Formula, Space group, Theory, Bulk-to-shear modulus ratio, Longitudinal sound velocity [km/s], S-wave velocity V_S [km/s], Average acoustic velocity [km/s], Debye temperature θ_D [K], Glass limit of κ_lat [W m-1 K-1]
Y2ZnS4, Fd-3m, r2SCAN, 2.24, 5.54, 2.93, 3.28, 340, 0.77